Calculated properties

compound	symmetry	functional	result
Sn7SiC4	P3m1	SCAN+rVV10	volume per atom 21.1 Å³/atom
GaAl3BAs5	R3m	r2SCAN	formation energy per atom -0.35 eV per atom